DFT results

MS-B86bl gives a neutral fluorine vacancy defect in cubic BaSnF6 (barium hexafluorostannate) [Fm-3m] (32-site supercell) a total magnetic moment per cell of 1 μB and a maximum spin magnetic moment on a single atom of 0.403 μB.
r2SCAN gives trigonal Sr2Ag2PBi(11-20) [P3m1] (6.9 Å slab) a calculated direct band gap of 1.349 eV.
HSE06 predicts that tetragonal KTlSe2(100) [I4/mcm] (12.0 Å slab) has a CBM depth below vacuum of 3.96 eV.
r²SCAN+rVV10 gives the (11-20) surface of CsO3Cl [R3m] (6.3 Å film) a CBM depth below vacuum of 0.61 eV.
r2SCAN predicts that monoclinic CsKAs2F8 [C2] has a median ħω of optical transitions of 12.02 eV and a ΔH_mix relative to CsAsF4 (C2) and KAsF4 (C2) of 0.869 meV/atom.
HSE06 predicts that half-Heusler TiIrAs [F-43m] has a calculated bandgap energy of 1.59 eV.
mBEEF predicts that monoclinic BiMnSe3 [P21/m] has a density of states N(E) averaged over approximately EF ± 0.2 eV of 0.384 states/eV per atom, a spin polarisation in the vicinity of the Fermi level of 33.34 % and a maximum spin magnetic moment on a single atom of 3.657 μB.
PBEsol predicts that Hf7PdN8 [P1] (middle pair) (remark: doubtful: a label or description may not fit the structure that was computed) has a d_min(Pd–Pd) of 2.696 Å.
HISS gives the (001) surface of HfSeTe [F-43m] (10.9 Å film) a calculated bandgap energy of 0.80 eV.
PBEsol gives a neutral copper vacancy defect in orthorhombic MgCuO2 [Cmme] (pure-element reservoirs, 32-atom supercell) a defect formation energy of 0.72 eV.
PBEsol predicts that rhombohedral La4InGa2 [R-3m] (remark: without LO-TO splitting) has a highest-frequency Γ mode without LO–TO splitting of 144 cm⁻¹.
HSE06 gives the (11-20) surface of B4P2AsSb [R3m] (6.7 Å film) (remark: doubtful: it includes the strain energy of another functional's geometry) an E_surf of 1.42 J/m^2.